Computed values

According to RPBE ΔSCF on r2SCAN+rVV10 geometries, a surface Co atom (bonded to 9 Co, and to C of the adsorbate; 0.1 Å above the adsorbate-free surface's top heavy atom; one of 3 alike) beside the adsorbed product of the step Mo(CO)6 → Mo(CO)5* + CO* on pristine cobalt (0001) substrate (coverage 1.19 per nm²) (remark: its lab check passed, but had no case like this; the product may have lower forms; about the mean of a spin-split line) has a core-level Co 2p3/2 binding-energy shift (relative to the substrate's own line) of -0.15 eV.